Calculated properties

Hf2RhIr (Cmcm, No. 63); r2SCAN meta-GGA; mean interband ε2 from 800 to 2500 nm: 33
Pd9Au2In (P4/mmm); r2SCAN meta-GGA; plasma frequency: 4.94 eV; rms Fermi velocity: 3.80 ×10⁵ m/s; resistivity times mean free path: 9.78 ×10⁻¹⁶ Ω m²; lowest plasma frequency: 4.44 eV; highest plasma frequency: 5.17 eV; resistivity times mean free path along best axis: 9.36 ×10⁻¹⁶ Ω m²
Na2CdFeCl6 (P1, No. 1); r2SCAN+U; net moment: 0.00 μB/atom
SrPdBi2 (P4/nmm, No. 129); r2SCAN+rVV10; mean Bader basin volume (Sr): 19.6 Å³; mean Bader basin volume (Pd): 22.0 Å³; mean Bader basin volume (Bi): 35.5 Å³
LiY2AgSe4 (P2/m, No. 10); r2SCAN meta-GGA; mean electron mass: 0.66 m_e
Cs2MnSiSe4 (Fddd, No. 70); r2SCAN+rVV10; mean Bader charge (Cs): 0.82 e; mean Bader charge (Mn): 1.05 e; mean Bader charge (Si): 2.20 e; mean Bader charge (Se): -1.22 e
ScFe2BP (I4mm, No. 107); r2SCAN meta-GGA; shear modulus: 97.1 GPa; Young's modulus: 240 GPa; Poisson ratio: 0.24; density: 5.48 g/cm³; hydrostatic bulk modulus: 152 GPa; universal anisotropy index: 0.77
VO(PO4) (P42/mbc); r2SCAN meta-GGA; energy above hull: 11 meV/atom; cohesive energy: 5.60 eV/atom; density: 3.01 g/cm³
Li8Mn2Pa2O11 (P1); r2SCAN+U; nearest neighbours (Li–O): 1.88 Å; nearest neighbours (Mn–O): 2.05 Å; nearest neighbours (Pa–O): 2.06 Å
RbBiBeS3 (P21/m); HSE06 hybrid DFT; calculated band gap: 2.62 eV
Ba2RhPt4Sb3 (P-4m2, No. 115); r2SCAN meta-GGA; log moment slope with log volume: 0.99; hydrostatic bulk modulus: 99.8 GPa
Nb2VPd (P4/mmm, No. 123); r2SCAN meta-GGA; mean Bader basin volume (Nb): 16.3 Å³; mean Bader basin volume (V): 12.3 Å³; mean Bader basin volume (Pd): 19.4 Å³
Ca3Sn13 (Amm2, No. 38); r2SCAN meta-GGA; mean Bader charge (Ca): 1.35 e; mean Bader charge (Sn): -0.31 e
Rb4NaMn3Br12 (Im-3m, No. 229); r2SCAN+U+rVV10; field gradient Vzz (Rb): -0.14 ×10²¹ V/m²; field gradient's asymmetry (Rb): 0.00; quadrupole coupling size (Rb): 0.467 MHz; highest NQR line (Rb): 0.233 MHz; field gradient Vzz (Na): 0.00 ×10²¹ V/m²; field gradient Vzz (Mn): -3.55 ×10²¹ V/m²
CuAuZn2 (P4/mmm, No. 123); r2SCAN meta-GGA; energy of formation: -0.16 eV/atom
Sr3P2 (I-42d); r2SCAN+rVV10; electron density of states mass: 0.28 m_e; effective density of conduction states at 300 K: 3.8e+18 per cm³; distance to the next conduction band: 0.59 eV; hole mass: 0.95 m_e; hole density of states mass: 1.4 m_e; effective density of valence states at 300 K: 4.4e+19 per cm³
Ce3Y2ThS6 (C2/m, No. 12); r2SCAN meta-GGA; nearest neighbours (Y–S): 2.74 Å; nearest neighbours (Ce–S): 2.85 Å; nearest neighbours (Th–S): 2.85 Å
KSc5Po8 (C2/m, No. 12); r2SCAN+rVV10; field gradient Vzz (K): 0.83 ×10²¹ V/m²; field gradient's asymmetry (K): 0.98; quadrupole coupling size (K): 1.22 MHz; highest NQR line (K): 0.698 MHz
MnGa4 (Im-3m, No. 229); r2SCAN meta-GGA; mean Bader basin volume (Mn): 12.4 Å³; mean Bader basin volume (Ga): 18.5 Å³
ordered Ca3SbAs0.5P0.5 (P21/c, No. 14); r2SCAN+rVV10; elastic constant (C44): 24.9 GPa; elastic constant (C55): 17.8 GPa; elastic constant (C66): 25.2 GPa; elastic constant (C15): -0.1 GPa; elastic constant (C25): -0.8 GPa; elastic constant (C35): 1.0 GPa
Na3Tl2US6 (C2/m, No. 12); r2SCAN meta-GGA; volume: 24.1 Å³/atom
Na3NpV2S6 (C2/m, No. 12); r2SCAN meta-GGA; electron density of states mass: 11 m_e; effective density of conduction states at 300 K: 8.9e+20 per cm³; distance to the next conduction band of its spin: 0.00 eV; distance to the conduction bottom of the other spin: 1.09 eV; hole mass: 3.8 m_e; hole density of states mass: 2.9 m_e
ScPtCu4 (F-43m); r2SCAN meta-GGA; reflectance (450 nm): 58 %; reflectance (550 nm): 50 %; reflectance (633 nm): 46 %; reflectance (650 nm): 48 %
ZrNiPtZn (I-4m2, No. 119); r2SCAN meta-GGA; reflectance (450 nm): 52 %; reflectance (550 nm): 52 %; reflectance (633 nm): 55 %; reflectance (650 nm): 55 %